We ran PBE on CdF8Mg2Pb (space group I4/mmm, no. 139) (remark: doubtful: it includes the strain energy of another functional's geometry) and found that its alloy formation enthalpy from the P4/mmm parent compounds MgCdF4 and MgPbF4 is 11.35 meV atom⁻¹.